DFT results

1. In4Br3Cl [Cm]: r²SCAN formation enthalpy -0.88 eV per atom